- monoclinic Ni<sub>2</sub>IrSe<sub>6</sub> [C2/m]: r2SCAN+rVV10 free-carrier plasma energy without interband screening 3.05 eV, lowest principal unscreened plasma frequency 2.43 eV, lowest bulk plasmon energy 21.69 eV, localised surface plasmon Q factor (−ε<sub>1</sub>/ε<sub>2</sub>) for 633 nm light 0.32, percentage of solar radiation absorbed by an opaque slab 42 %, luminous transmittance of a 10 nm thick film 28 %